First-principles data

AgHgSI (P2<sub>1</sub>2<sub>1</sub>2<sub>1</sub>, no. 19), (010) surface plane, 7.6 Å film / HSE06 / electron affinity: 3.64 eV
La<sub>3</sub>CoAl<sub>3</sub>Si<sub>2</sub> (P-62m, no. 189) / r2SCAN-L / density of states within about 0.2 eV of the Fermi level: 0.408 states/eV per atom